{"formula": "a 4-atom Ti cluster on Rh(111)", "case": "lowest flat-lying form", "xc": "GGA-PBEsol", "shortest Ti-Ti distance within the cluster [Å]": 3.25, "shortest distance to a surface Rh atom [Å]": 2.18, "net Bader charge on the cluster [e]": 4.11, "net Hirshfeld spin moment on the cluster [μB]": 0.0, "adhesion energy against the free cluster frozen in this shape (positive if bound) [eV]": 23.10}